Calculated properties

r²SCAN gives ZrVRu (Imma) a mean Bader basin volume (Zr) of 14.4 Å³, a mean Bader basin volume (V) of 12.9 Å³ and a mean Bader basin volume (Ru) of 21.6 Å³.